Computed values

Within PBE0-D3(BJ)//ωB97X-D3(BJ), the gas-phase ion-pair formation e⁻ + Co(CO)2(NO)(SMe2) → Co(CO)(NO)(SMe2)⁻ + CO⁺ + e⁻ (remark: not checked against measurements) is found to have a thermochemical threshold E_th(0 K) of 14.70 eV.